Simulation summary

Q: What does ωB97M-V/SMD//B3LYP-D4 give for the first transition state in the aqueous cleavage of the Ta-N bond of TaO(OH)2-NHTaO(OH)2 (a cluster model of the oxidised surface of a nitride of Ta) by HF2⁻ (3 further explicit waters, etchant at 1 mol/L, a path on which the metal first binds the new group; at this point: Ta-F forms and H transfer)?
A: The Ta-N Wiberg bond order (bond to the leaving group) is 0.53, the intrinsic atomic orbital charge on the central Ta is 1.92 e, the intrinsic atomic orbital charge on the leaving N is -0.95 e and the Ta-F Wiberg bond order (forming bond) is 0.04.

Q: What does ωB97M-V/SMD//B3LYP-D4 give for aqueous TaO(OH)2-NHTaO(OH)2 (before any attack on the bond shown by the dash)?
A: The Ta-N Wiberg bond order (bond to the leaving group) is 0.90, the intrinsic atomic orbital charge on the central Ta is 1.95 e, the intrinsic atomic orbital charge on the leaving N is -1.04 e, the HOMO energy is -10.154 eV and the LUMO energy (may be a diffuse state) is 0.555 eV.